Computed values

cubic AgAlCr4Te8 (space group F-43m); DFT (r2SCAN); mean atomic volume 27 Å³/atom
MnTeO3 (space group Pnma); r2SCAN+U; mean atomic volume 13 Å³/atom
orthorhombic Mg3Zr5 (space group Pmm2); DFT (r2SCAN); mean atomic volume 23 Å³/atom
AcBiOTe2 (space group P4/nmm); optB86b-vdW; mean atomic volume 30 Å³/atom
trigonal CrGdO6Te (space group P-31c); r2SCAN+U; mean atomic volume 13 Å³/atom
tetragonal AlMn2Pd4Sn (space group P4/mmm); DFT (r2SCAN); mean atomic volume 15 Å³/atom
Ni6GaTe2 (space group I-4m2); DFT (r2SCAN); mean atomic volume 15 Å³/atom
KPr2AgS4 (space group Cmcm); r2SCAN+rVV10; mean atomic volume 26 Å³/atom
tetragonal ErO4Pa (space group P4/mmm); DFT (r2SCAN); mean atomic volume 13 Å³/atom
ZnMn2Te4 (space group Fd-3m); DFT (r2SCAN); mean atomic volume 27 Å³/atom
monoclinic Bi24PtSb7Se48 (space group Cm); r2SCAN+rVV10; mean atomic volume 29 Å³/atom
orthorhombic Br4CaK2 (space group Pbam); r2SCAN+rVV10; mean atomic volume 34 Å³/atom